Relaxed structures from a DFT study of the recoil ejection of AlF from the surface of initially bare Al(111), then modified (added F: 4.8 per nm²)

They can include metastable forms, forms that only their symmetry keeps from distorting, and reference structures, such as a clean host or a free molecule. Many lattices were held, and may come from another functional. Learned potentials proposed many of the starting structures, and made any amorphous part.

A slab (60 Al and 4 F atoms), relaxed in r2SCAN with the first 24 atoms held:
64
Lattice="9.7696 0 0 -4.8848 8.4608 0 0 0 27.8" pbc="T T F"
Al 3.256 0 2
Al 8.141 0 2
Al 0.814 1.41 2
Al 5.699 1.41 2
Al -1.628 2.82 2
Al 3.256 2.82 2
Al 0.814 4.23 2
Al 5.699 4.23 2
Al -1.628 5.641 2
Al 3.256 5.641 2
Al -4.071 7.051 2
Al 0.814 7.051 2
Al 1.628 0 4.303
Al 6.513 0 4.303
Al -0.814 1.41 4.303
Al 4.071 1.41 4.303
Al 1.628 2.82 4.303
Al 6.513 2.82 4.303
Al -0.814 4.23 4.303
Al 4.071 4.23 4.303
Al -3.256 5.641 4.303
Al 1.628 5.641 4.303
Al -0.814 7.051 4.303
Al 4.071 7.051 4.303
Al 2.429 1.4 6.69
Al 7.33 1.399 6.687
Al -0.012 2.811 6.716
Al 4.873 2.802 6.675
Al 2.436 4.224 6.658
Al 7.324 4.213 6.688
Al -0.01 5.636 6.672
Al 4.867 5.624 6.698
Al -2.448 7.036 6.682
Al 2.439 7.039 6.673
Al 0 8.441 6.694
Al 4.874 8.457 6.701
Al 3.257 2.833 9.038
Al -1.62 8.458 9.047
Al 0.82 1.418 9.058
Al 5.711 1.407 9.061
Al 8.118 2.825 9.078
Al 0.815 4.247 9.05
Al 5.695 4.227 9.14
Al -1.641 5.632 9.06
Al 3.232 5.609 9.114
Al 0.828 7.016 9.079
Al 5.704 7.026 9.065
Al 3.246 8.425 9.054
Al 4.097 7.069 11.35
Al 1.654 0.029 11.379
Al 8.959 1.398 11.376
Al 4.07 1.457 11.35
Al 1.611 2.837 11.357
Al -0.797 4.219 11.352
Al -0.791 7.087 11.362
Al 1.638 8.457 11.384
Al 4.034 4.259 11.525
Al 6.546 2.796 11.594
Al -3.173 5.712 11.618
F 4.121 4.312 13.546
F 6.43 2.911 13.635
F 6.483 5.599 13.644
Al 5.648 4.268 14.34
F 5.582 4.259 15.974
